Calculated properties

Formula & Space group & expt. & Method & Result \\
\hline
yttrium orthoaluminate (YAlO3) & P63cm & YAlO3 (orthorhombic perovskite, Pnma): density 5.35 g/cm³ & r²SCAN & ρ 4.67 g/cm³; E_hull (compound itself excluded from the hull) 99 meV/atom; energy of cohesion 6.78 eV/atom \\
Cs2AgScI6 & I4/m & - & r²SCAN & ρ 4.72 g/cm³; E_hull (compound itself excluded from the hull) 28 meV/atom; energy of cohesion 2.95 eV/atom \\
LaNi2Al3 & Cmcm & - & r²SCAN & ρ 5.54 g/cm³; E_hull (compound itself excluded from the hull) -22 meV/atom; energy of cohesion 4.66 eV/atom; DOS at E_F 0.42 per eV per atom \\
BiMgTaO6 & P-421m & - & r²SCAN & ρ 7.79 g/cm³; E_hull (compound itself excluded from the hull) 46 meV/atom; energy of cohesion 5.46 eV/atom \\
ScHf3N4 & P-3m1 & - & r²SCAN & ρ 11.45 g/cm³; E_hull (compound itself excluded from the hull) 28 meV/atom; energy of cohesion 7.27 eV/atom; DOS at E_F 0.30 per eV per atom \\
Li2NiO2 & R-3m & - & r²SCAN+U+rVV10 & ρ 4.20 g/cm³; E_hull (compound itself excluded from the hull) 27 meV/atom \\
Sc4C3 & Cmmm & - & r²SCAN+rVV10 & ρ 3.44 g/cm³; E_hull (compound itself excluded from the hull) 136 meV/atom; energy of cohesion 6.24 eV/atom; DOS at E_F 0.54 per eV per atom \\
WTeSe & P-6m2 & - & r²SCAN+rVV10 & ρ 9.35 g/cm³; E_hull (compound itself excluded from the hull) 51 meV/atom; energy of cohesion 4.82 eV/atom \\
Ni3Ir4Zn & P-6m2 & - & r²SCAN & ρ 16.08 g/cm³; E_hull (compound itself excluded from the hull) 76 meV/atom; energy of cohesion 5.47 eV/atom; DOS at E_F 1.14 per eV per atom \\
strontium lanthanum gallate (SrLaGaO4) & I4mm & SrLaGaO4 (K2NiF4 type, I4/mmm): density 6.388 g/cm³ & r²SCAN & ρ 6.42 g/cm³; energy of cohesion 5.84 eV/atom \\
YBiAl2O6 & P21/m & - & r²SCAN & ρ 7.07 g/cm³; E_hull (compound itself excluded from the hull) 54 meV/atom; energy of cohesion 5.99 eV/atom \\
Ba2Nb5O9 & P4/mmm & - & r²SCAN & ρ 6.85 g/cm³; E_hull (compound itself excluded from the hull) -11 meV/atom; energy of cohesion 6.66 eV/atom; DOS at E_F 0.14 per eV per atom \\
Zr2B3H & R-3m & - & r²SCAN & ρ 5.99 g/cm³; energy of cohesion 6.33 eV/atom; DOS at E_F 0.112 per eV per atom \\
NbMo2ZnN & P4/nmm & - & GGA-PBEsol & ρ 9.14 g/cm³; E_hull (compound itself excluded from the hull) 109 meV/atom; DOS at E_F 0.49 per eV per atom \\
Sr3Ni4 & R-3m & - & r²SCAN+rVV10 & ρ 4.87 g/cm³; E_hull (compound itself excluded from the hull) 50 meV/atom; energy of cohesion 3.61 eV/atom; DOS at E_F 0.55 per eV per atom \\
YBe3 & R-3m & - & r²SCAN & ρ 3.57 g/cm³; E_hull (compound itself excluded from the hull) 161 meV/atom; DOS at E_F 0.37 per eV per atom \\
Ti2SbN & Cmcm & - & r²SCAN & ρ 5.78 g/cm³; E_hull (compound itself excluded from the hull) 82 meV/atom; energy of cohesion 5.35 eV/atom; DOS at E_F 0.59 per eV per atom \\
ordered BaZr0.75Ti0.25O3 & I4mm & - & r²SCAN & ρ 6.15 g/cm³; E_hull (compound itself excluded from the hull) 10 meV/atom; energy of cohesion 6.74 eV/atom \\
orthorhombic SrNbO3 & - & - & r²SCAN & ρ 5.80 g/cm³; E_hull (compound itself excluded from the hull) -1 meV/atom; energy of cohesion 6.45 eV/atom; DOS at E_F 0.26 per eV per atom \\
SRO (SrRuO3) & Pnma & density 6518 kg/m³, or 6.518 g/cm³ (orthorhombic perovskite) & r²SCAN & ρ 6.48 g/cm³; E_hull (compound itself excluded from the hull) -19 meV/atom; energy of cohesion 5.37 eV/atom; DOS at E_F 0.24 per eV per atom \\
ordered Cu2Te2.5Se0.5 & Pmmn & - & r²SCAN+rVV10 & ρ 6.85 g/cm³; E_hull (compound itself excluded from the hull) 71 meV/atom; energy of cohesion 3.18 eV/atom; DOS at E_F 0.56 per eV per atom \\
BaMgTaN3 & Cmcm & - & r²SCAN & ρ 7.13 g/cm³; E_hull (compound itself excluded from the hull) 44 meV/atom; energy of cohesion 5.61 eV/atom \\
SrCo7F16 & P1 & - & r²SCAN+U & ρ 4.55 g/cm³ \\
BaLa2CdSe5 & I4/mcm & - & r²SCAN+rVV10 & ρ 6.01 g/cm³; E_hull (compound itself excluded from the hull) 46 meV/atom; energy of cohesion 4.80 eV/atom \\
Zn2Ti3Se2S6 & P43212 & - & r²SCAN+rVV10 & ρ 3.90 g/cm³; energy of cohesion 4.43 eV/atom \\
BaTa2O3(PO4)2 & R-3m & - & r²SCAN & ρ 5.20 g/cm³; E_hull (compound itself excluded from the hull) -1 meV/atom; energy of cohesion 6.45 eV/atom \\
Zr16O7N17 & P1 & - & r²SCAN & ρ 5.75 g/cm³; E_hull (compound itself excluded from the hull) 39 meV/atom; energy of cohesion 7.08 eV/atom; DOS at E_F 0.25 per eV per atom \\
ZrCd & Cmcm & - & GGA-PBEsol & ρ 7.79 g/cm³; E_hull (compound itself excluded from the hull) 68 meV/atom; DOS at E_F 0.61 per eV per atom \\
CeTi14Sn4TcO40 & P1 & - & r²SCAN & ρ 5.06 g/cm³; E_hull (compound itself excluded from the hull) 47 meV/atom \\
Ni2SiO4 & Fd-3m & density 5.35 g/cm³ (spinel, 298 K, X-ray) & r²SCAN+U & ρ 5.32 g/cm³; E_hull (compound itself excluded from the hull) -7 meV/atom \\
Sc2Hf4TiTaN10 & Cm & - & r²SCAN & ρ 9.47 g/cm³; energy of cohesion 7.06 eV/atom; DOS at E_F 0.057 per eV per atom \\
Ba3CrNb32O56 & P1 & - & r²SCAN & ρ 6.25 g/cm³; E_hull (compound itself excluded from the hull) 9 meV/atom; energy of cohesion 6.79 eV/atom \\